DFT results

With PBEsol on rescaled r2SCAN geometries, we obtain for O at a vacancy trap site in molybdenum in Im-3m (equilibrium vacancies, 1 bar H2O + 1 bar H2, compound formation excluded) (remark: not checked against measurements) a log₁₀ solubility of O (O/host atomic ratio) at 100 °C of -34.5, a log₁₀ solubility of O (O/host atomic ratio) at 400 °C of -19.6 and a log₁₀ solubility of O (O/host atomic ratio) at 800 °C of -12.6.
Calculations on the point defect O_i in cobalt metal in P63/mmc (FM, p(H2O) = p(H2) = 1 bar, compound formation neglected) with r2SCAN on rescaled RPBE geometries (remark: the same calculation in RPBE missed its lab check on heats of solution; this functional tends to overestimate metals' moments) yield a log₁₀ solubility of O (O/host atomic ratio) at 100 °C of -28.6, a log₁₀ solubility of O (O/host atomic ratio) at 400 °C of -16.8 and a log₁₀ solubility of O (O/host atomic ratio) at 800 °C of -11.2.
With r2SCAN, we obtain for O at a vacancy trap site in columbium in Im-3m (equilibrium vacancies, 1 bar H2O + 1 bar H2, compound formation excluded) (remark: not checked against measurements; beyond the dilute limit, so only a formal value) a log₁₀ solubility of O (O/host atomic ratio) at 400 °C of -1.7 and a log₁₀ solubility of O (O/host atomic ratio) at 800 °C of -1.4.
With RPBE on rescaled r2SCAN geometries, we obtain for the point defect O_i in trimolybdenum silicide in Pm-3n (H2O and H2 partial pressures of 1 bar each, compound formation neglected) (remark: not checked against measurements) a log₁₀ solubility of O (O/host atomic ratio) at 100 °C of -44.7, a log₁₀ solubility of O (O/host atomic ratio) at 400 °C of -25.6 and a log₁₀ solubility of O (O/host atomic ratio) at 800 °C of -16.6.
Calculations on the point defect O_i in tantalum(III) nitride in P-62m (P_O2 = 1 bar, solid solution only, compounds not considered) with PBEsol on rescaled r2SCAN geometries (remark: not checked against measurements; beyond the dilute limit, so only a formal value) yield a log₁₀ solubility of O (O/host atomic ratio) at 100 °C of 23.8, a log₁₀ solubility of O (O/host atomic ratio) at 400 °C of 10.8 and a log₁₀ solubility of O (O/host atomic ratio) at 800 °C of 4.8.
With r2SCAN+rVV10 on rescaled r2SCAN geometries, we obtain for the point defect O_i in rhodium monosilicide in Pnma (H2O and H2 partial pressures of 1 bar each, compound formation neglected) (remark: not checked against measurements) a log₁₀ solubility of O (O/host atomic ratio) at 100 °C of -36.1, a log₁₀ solubility of O (O/host atomic ratio) at 400 °C of -21.1 and a log₁₀ solubility of O (O/host atomic ratio) at 800 °C of -13.9.
Calculations on the point defect O_i in TiAlN2 in I41/amd (kick-out configuration with O on the N site, in equilibrium with 1 bar H2O and 1 bar H2, provided no compound precipitates) with r2SCAN+rVV10 on rescaled r2SCAN geometries (remark: not checked against measurements) yield a log₁₀ solubility of O (O/host atomic ratio) at 100 °C of -39.6, a log₁₀ solubility of O (O/host atomic ratio) at 400 °C of -22.9 and a log₁₀ solubility of O (O/host atomic ratio) at 800 °C of -15.0.